{"compound": "CPb", "space_group": "P6̄m2, No. 187", "method": "PBE", "density of electronic states g(E) within roughly 0.2 eV on either side of the Fermi level [states/eV per atom]": 0.534, "average Fermi velocity [10⁵ m/s]": 7.773}
{"compound": "B₂C₆Rb", "space_group": "Amm2, No. 38", "method": "PBE", "remark": "doubtful", "lattice parameter along the a axis [angstrom]": 5.779}
{"compound": "BrCrO", "system": "2D form", "method": "PBEsol", "average in-plane Young's modulus of the sheet [N/m]": 129.7, "maximum atom-resolved spin moment [μ_B]": 2.377}
{"compound": "ordered InCl₀.₅Br₀.₅", "system": "2D form, in-plane strain: +2%, biaxial", "method": "r2SCAN", "direction-averaged hole mass mh (harmonic mean) [m_0]": 0.618, "E_strain [meV/atom]": 1.877, "mean normal membrane stress (tension positive) [N/m]": 0.350}
{"compound": "ordered In₀.₅Ga₁.₅O₃", "space_group": "R3, No. 146", "system": "(0001) plane strained biaxially by +2.4%", "method": "PBEsol", "average volume per atom [Å^3/atom]": 10.7}
{"compound": "Mo₃ReS₈", "space_group": "Pmm2, No. 25", "method": "PBE+D3(BJ)", "density of electronic states g(E) within roughly 0.4 eV on either side of the Fermi level [states/eV per atom]": 0.241}
{"compound": "CMoNbSi", "space_group": "R3m, No. 160", "method": "LDA", "density of electronic states g(E) within roughly 0.2 eV on either side of the Fermi level [states/eV per atom]": 0.868, "average Fermi velocity [10⁵ m/s]": 3.453}
{"compound": "NbPtS4", "space_group": "P2/m", "method": "r2SCAN+rVV10", "density of electronic states g(E) within roughly 0.2 eV on either side of the Fermi level [states/eV per atom]": 0.599}
{"compound": "ordered In₀.₇₅Ga₀.₂₅Se", "space_group": "Cm, No. 8", "method": "PBE+D3(BJ)", "remark": "without LO-TO splitting", "top zone-centre optical mode [1/cm]": 253}
{"compound": "Si₁₃Sn", "space_group": "R3, No. 146", "method": "GFN1-xTB (tight binding)", "direction-averaged hole mass mh (harmonic mean) [m_0]": 0.281, "arithmetic mean of the Voigt and Reuss shear moduli [GPa]": 44.36, "isotropic Young's modulus in the Voigt–Reuss–Hill (VRH) scheme [GPa]": 113.4, "C11 [GPa]": 150.7, "C12 [GPa]": 55.65}
{"compound": "fcc Ni", "experiment": "C12 152 GPa (single crystal, 298 K), C44 124.7 GPa (fcc), ordered moment 0.6 μB (fcc, for Ni, 0 K, neutron diffraction)", "method": "PBE", "C12 [GPa]": 160.1, "C44 [GPa]": 131.1, "maximum atom-resolved spin moment [μ_B]": 0.721}
{"compound": "AuBe", "space_group": "Pm3̄m, No. 221", "method": "PBE", "remark": "doubtful", "arithmetic mean of the Voigt and Reuss shear moduli [GPa]": 124.0, "isotropic Young's modulus in the Voigt–Reuss–Hill (VRH) scheme [GPa]": 330.6}